Computed values

Q: What does WC give for cesium rubidium gallium sulfide (CsRb3Ga4S8) (space group C2) (remark: doubtful: it includes the strain energy of another functional's geometry)?
A: The mixing energy relative to CsGaS2 and RbGaS2 in the C2/c structure is 1.633 meV atom⁻¹.